Computed values

formula  case  method  remark  infrared intensity (per cell, summed over both in-plane directions) [km/mol]
AlN(101̄0) surface with each top-layer Al capped by one NH₂ and each top-layer N by one H  band of the antisymmetric Al-N stretch of NH bonded to three Al (9 modes per cell), computational cell 0.9 nm² in area  PBEsol  not checked against measurements; rough, from few k-points  3200